Compound; Symmetry; Theory; Bulk elastic modulus [GPa]; expt.
Sb2TeSe2; R3m; r2SCAN+D4; 31; -
MoSr₁₆Si₇O₃₂; P1, no. 1; DFT-PBEsol; 85; -
In₃Rh₂Li₃; R3m, no. 160; DFT (r2SCAN); 88; -
Al₂Zn₃La₃; Cmcm, no. 63; DFT (r2SCAN); 51; -
LuMoO4; C2/c; r2SCAN+U; 175; -
La2IrCu3; R-3m; DFT (r2SCAN); 104; -
Pr3Ni; Pnma; DFT (r2SCAN); 41; -
Mo₃CoSb₄O₄F₃₆; P1, no. 1; r2SCAN+rVV10; 17; -
OsHf₄Sr₂₃O₃₂; Cmmm, no. 65; DFT (r2SCAN); 95; -
La₃SbN₂; P3̄m1, no. 164; DFT (r2SCAN); 94; -
Ir₃Y₂Si₅; Ibam, no. 72; DFT (LDA); 185; -
AgCu₂La₂; Cmmm, no. 65; DFT (r2SCAN); 58; -
Sr2WO5; Pnma; r2SCAN+rVV10; 109; -
arsenopyrite-type RhSb₂; -; r2SCAN+rVV10; 119; -
EuCa₃O₄; R3̄m, no. 166; r2SCAN+rVV10; 116; -
AuCd-type PtNb; -; DFT-PBEsol; 254; -
Sn₆CrLa₁₇O₃₆; P1, no. 1; DFT (r2SCAN); 77; -
Na₆Zn₄O₈; P1̄, no. 2; r2SCAN+rVV10; 70; -
LiRhBi2; Cmcm; DFT (r2SCAN); 48; -
Ta₇HfMg₄N₁₂; P3̄1m, no. 162; DFT (r2SCAN); 287; -
InSe; Pnnm, no. 58; DFT (r2SCAN); 25; InSe (phase not stated): bulk modulus = 24 GPa
Ho2Sn2O7; Fd-3m; DFT (r2SCAN); 183; -
Cu₈AgB₈C₃₁N₃₂; Cm, no. 8; DFT (r2SCAN); 55; -
calcite-type GaBO₃; R3̄c, no. 167; DFT-PBEsol; 203; -